Formula	Space group	Theory	Electron effective mass [m_e]
orthorhombic GeO8Si2Sn	Immm	PBE+U	0.26